The (211) face of quadruple perovskite V4Cu3AgO12 (O termination above O) was studied in DFT-r2SCAN, where its average surface formation energy equals 0.78 J m-2 and its directionally averaged mean tensile surface stress f equals 0.1 N/m. A Ba self-interstitial (Ba_{i}) in BaTi4O9 (barium tetratitanate) (Pmmn, orthorhombic) was studied in r2SCAN with HSE06 band edges (remark: further charges may be stable), where its (+/2+) double donor level above the valence band equals 3.90 eV and its (+/2+) double donor level below the conduction band equals 0.53 eV. The (20-1) face of Ga2InSr2 (C2/m, monoclinic) (Sr termination above SrGa) was studied in DFT-r2SCAN, where its vacuum work function equals 2.53 eV. Within DFT-HSE06, a N vacancy (V_{N}) in Ca(N3)2 (calcium azide) (Fddd, orthorhombic) (at (x, y, z) = (0.12, 0.12, 0.5), Wyckoff 16g) is found to have a (0/+) donor level above the valence band of 3.71 eV and a (0/+) donor level below the conduction band of 1.06 eV. The (011) face of LiB13C2 (Imma, orthorhombic) (Li termination above 2 B, from the bulk band edges) was studied in DFT-r2SCAN, where its conduction band minimum below the vacuum level equals 2.78 eV. Within r2SCAN+rVV10, the (110) surface of Mg2HgCdSe4 (I-42m) (ending in HgCdSe2 over Mg2Se2, from the bulk band edges) is found to have an ionization potential of 6.36 eV. Within DFT-r2SCAN, a single barium impurity atom in W (tungsten) (remark: it replaces W) is found to have a ΔH_sol (elemental solute reference) of 7.49 eV, an enthalpy of solution at saturation of 7.49 eV, a solute relaxation volume of 7.4 Å³ per solute atom and a strongest impurity–vacancy binding energy (vacancy on a neighbouring site) of 2.44 eV. Nd on Sn's site in SnS2 (Fd-3m) was studied in DFT-HSE06 (remark: 4f levels left out), where its (-/+) transition level above the valence band equals 0.60 eV and its (-/+) transition level below the conduction band equals 1.47 eV. The (001) face of CsB3O5 (cesium triborate) (P212121, orthorhombic) (a half-occupied layer of O termination above B, a half-occupied layer of O, O, Cs, B, B, O, O, O, O, B, B, Cs, O, 2 O, B, B, 2 O and O, from the bulk band edges) was studied in DFT-HSE06, where its conduction band minimum below the vacuum level equals 1.41 eV. Within r2SCAN with HSE06 band edges, a Tb-on-Cu antisite defect in Tb3CuSiSe7 (P6_3) (remark: further charges may be stable) is found to have a non-4f unpaired-electron count for net charge +2 of 0.00 and a non-4f unpaired-electron count for net charge +1 of 1. O vacancy in CaWO4 (I41/a) was studied in DD-RSH-CAM (remark: further charges may be stable), where its (+/2+) double donor level above the valence band equals 3.32 eV, its (+/2+) double donor level below the conduction band equals 4.01 eV, its (0/+) donor level above the valence band equals 4.60 eV and its (0/+) donor level below the conduction band equals 2.74 eV. Within DFT-HSE06, an O vacancy (V_{O}) in Nb3HfO6 (R-3, rhombohedral) (18f site at (0.02, 0.2, 0.67)) is found to have a (0/+) donor level above the valence band of 0.46 eV, a (0/+) donor level below the conduction band of 1.54 eV, a (-/0) acceptor level above the valence band of 1.63 eV, a (-/0) acceptor level below the conduction band of 0.37 eV, a (2-/-) double acceptor level above the valence band of 1.97 eV and a (2-/-) double acceptor level below the conduction band of 0.03 eV. Within r2SCAN with HSE06 band edges, a substitutional N impurity at the O site (N_{O}) in Pr4Na5Si4O16F (I-4, tetragonal) (at (x, y, z) = (0.05, 0.18, 0.22), Wyckoff 8g) is found to have an unpaired-spin count for q = +1 of 2, an unpaired-spin count for q = 0 of 1 and an unpaired-spin count for q = -1 of 0.00. Within r2SCAN+rVV10, CuCrP2S6 (P21/c) is found to have a heat of formation of -0.51 eV atom⁻¹. A substitutional Nb impurity at the Mo site (Nb_{Mo}) in bulk Janus 3R-molybdenum sulfide selenide was studied in DFT-HSE06, where its (-/0) acceptor level above the valence band equals 0.08 eV and its (-/0) acceptor level below the conduction band equals 1.29 eV. A substitutional Zr impurity at the Y site (Zr_{Y}) in BaY2O4 (barium yttrium oxide) (Pnma, orthorhombic) (4c position, (x, y, z) = (0.08, 0.25, 0.89), growth chemical potentials minimizing the defect's E_form) was studied in r2SCAN with HSE06 band edges (remark: further charges may be stable), where its formation energy E_f of the defect with charge +1 for a Fermi level at the top of the valence band equals -3.53 eV.